Computed values

Y on amorphous HfSiO4 by r2SCAN with HSE06 band edges (remark: a learned potential made the glass; doubtful) => φBp 5.11 eV
amorphous La0.8Al0.2O1.5 on 4H-SiC by r2SCAN with hybrid band edges (remark: a learned potential made the glass; this method failed a lab check: barrier for electrons) => conduction-band offset (La0.8Al0.2O1.5 minus 4H-SiC) 0.526 eV